Calculations on CsCl-type cesium bromide with r2SCAN meta-GGA yield a volume of 40.4 Å³ per atom.
With PBE+D3(BJ), we obtain for Ca3MgCl8 in C2/m a formation energy of -2.40 eV per atom.